Simulation summary

- NbOClBr2 in C2, uniaxial strain ε = -1.6% along [100]: r2SCAN+D3(BJ)-ATM energy relative to the unstrained cell 0.442 meV/atom, uniaxial stress, positive in tension -0.358 GPa
- δ′-Ti2N in I41/amd, -1% biaxial strain in the (001) plane: PET-OMat-S (machine-learned potential) energy relative to the unstrained cell 3.813 meV/atom, mean in-plane stress, positive in tension -4.867 GPa
- In2Al3As3P2 in R3m, under biaxial strain of +1% in the (0001) plane, other dimensions fixed: GFN1-xTB (tight binding) energy relative to the unstrained cell 2.141 meV/atom, mean in-plane stress, positive in tension 1.464 GPa
- Na3Ag3Sb2 in R-3m, +2% uniaxial strain along [0001]: MACE-MPA-0 (machine-learned potential) energy relative to the unstrained cell 1.607 meV/atom, uniaxial stress, positive in tension 0.951 GPa
- Sc2InAl3N6 in P-3m1, under biaxial strain of +1.6% in the (0001) plane, other dimensions fixed: r²SCAN energy relative to the unstrained cell 8.981 meV/atom, mean in-plane stress, positive in tension 9.009 GPa
- B3NP2 in Imm2, +3.6% [001] uniaxial strain, lateral dimensions fixed: PET-OMAD-S (machine-learned potential) energy relative to the unstrained cell 15.32 meV/atom, uniaxial stress, positive in tension 14.28 GPa
- 3C-SiC, +0.75% shear deformation between [110] and [001]: Tersoff (force field) energy relative to the unstrained cell 0.378 meV/atom, shear stress 1.650 GPa
- InGa3AlSb5 in R3m, (0001)-plane biaxial strain: -1%: GAM energy relative to the unstrained cell 2.071 meV/atom, mean in-plane stress, positive in tension -0.920 GPa
- α-cristobalite SiO2 in P41212, under biaxial strain of +2% in the (100) plane, other dimensions fixed: BKS (force field) energy relative to the unstrained cell 1.693 meV/atom, mean in-plane stress, positive in tension 0.977 GPa
- CdIn2GeSbAs3 in Cm, uniaxial strain ε = +1.5% along [010]: LDA energy relative to the unstrained cell 1.243 meV/atom, uniaxial stress, positive in tension 1.061 GPa
- half-Heusler TiPtGe in F-43m, under biaxial strain of +3% in the (110) plane, other dimensions fixed: mBEEF energy relative to the unstrained cell 36.21 meV/atom, mean in-plane stress, positive in tension 10.71 GPa
- L12 Ni3Al, (110)-plane biaxial strain: +1.2%: EAM (force field) energy relative to the unstrained cell 3.630 meV/atom, mean in-plane stress, positive in tension 4.369 GPa
- 4H-Ge, -2.4% [11-20] uniaxial strain, lateral dimensions fixed: PET-OMat-S (machine-learned potential) energy relative to the unstrained cell 5.334 meV/atom, uniaxial stress, positive in tension -3.014 GPa
- Al2CO in P-4m2, under biaxial strain of +4.5% in the (001) plane, other dimensions fixed: r²SCAN energy relative to the unstrained cell 53.94 meV/atom, mean in-plane stress, positive in tension 16.08 GPa
- InAl5N4As2 in R3, +0.8% biaxial strain in the (0001) plane: PET-OMAD-S (machine-learned potential) energy relative to the unstrained cell 1.358 meV/atom, mean in-plane stress, positive in tension 1.711 GPa
- TaNbWMo in I4/mmm, (001)-plane biaxial strain: -1.5%: MACE-MPA-0 (machine-learned potential) energy relative to the unstrained cell 12.66 meV/atom, mean in-plane stress, positive in tension -8.148 GPa
- 15R-ZnS in R3m, +3.6% [11-20] uniaxial strain, lateral dimensions fixed: MACE-MPA-0 (machine-learned potential) energy relative to the unstrained cell 8.833 meV/atom, uniaxial stress, positive in tension 3.765 GPa
- rhombohedral As2Te3, -4.5% [0001] uniaxial strain, lateral dimensions fixed: r2SCAN+D3(BJ) energy relative to the unstrained cell 7.714 meV/atom, uniaxial stress, positive in tension -2.172 GPa
- CuSn2GaO4 in C2/m, uniaxial strain ε = +3% along [001]: GGA-PBEsol energy relative to the unstrained cell 6.390 meV/atom, uniaxial stress, positive in tension 4.856 GPa
- Cu2SnS3 in Imm2, (001)-plane biaxial strain: -1%: HISS energy relative to the unstrained cell 1.117 meV/atom, mean in-plane stress, positive in tension -0.886 GPa
- SrMg2Bi2 in I4/mmm, +2% biaxial strain in the (001) plane: GGA-PBEsol energy relative to the unstrained cell 5.344 meV/atom, mean in-plane stress, positive in tension 1.360 GPa
- HP-Bi2O3 in P31c, +1.6% biaxial strain in the (10-10) plane, other dimensions held: r²SCAN energy relative to the unstrained cell 2.467 meV/atom, mean in-plane stress, positive in tension 1.430 GPa
- TiSiO4 in Cmmm, +4.5% shear deformation between [010] and [001]: rigid-ion Morse (force field) energy relative to the unstrained cell 3.712 meV/atom, shear stress 2.951 GPa
- hexagonal GaTe in P63/mmc, +3.6% shear strain between [11-20] and [1-100]: r2SCAN+D3(BJ) energy relative to the unstrained cell 3.728 meV/atom, shear stress 1.090 GPa
- Au2Ge2BiSb in Pm, +1% [001] uniaxial strain, lateral dimensions fixed: GGA-PBEsol (remark: doubtful: the k-mesh, or the interpolation on it, may be too coarse) energy relative to the unstrained cell 0.745 meV/atom, uniaxial stress, positive in tension 0.762 GPa
- RbIn4I5 in I4/m, (001)-plane biaxial strain: +1.5%: GGA-PBEsol energy relative to the unstrained cell 2.428 meV/atom, mean in-plane stress, positive in tension 0.600 GPa
- rhombohedral Ca3SiO5 in R3m, -0.5% uniaxial strain along [0001]: PET-MAD-S 1.6+D3(BJ) (machine-learned potential) energy relative to the unstrained cell 0.140 meV/atom, uniaxial stress, positive in tension -0.698 GPa
- MgAl2O4 spinel, (111)-plane biaxial strain: -2.4%: MS-B86bl energy relative to the unstrained cell 16.05 meV/atom, mean in-plane stress, positive in tension -11.13 GPa
- TeO2 in C2, (100)-plane biaxial strain: -1.5%: r²SCAN energy relative to the unstrained cell 1.351 meV/atom, mean in-plane stress, positive in tension -0.898 GPa
- CdZnSeTe in P3m1, (0001)-plane biaxial strain: -3%: r²SCAN energy relative to the unstrained cell 14.94 meV/atom, mean in-plane stress, positive in tension -2.885 GPa
- chalcopyrite MgGeP2, +0.75% shear deformation between [100] and [001]: r²SCAN energy relative to the unstrained cell 0.196 meV/atom, shear stress 0.380 GPa
- CdN6 in C2, uniaxial strain ε = +2.4% along [100]: SevenNet-l3i5+D3(BJ) (machine-learned potential) energy relative to the unstrained cell 0.743 meV/atom, uniaxial stress, positive in tension 0.679 GPa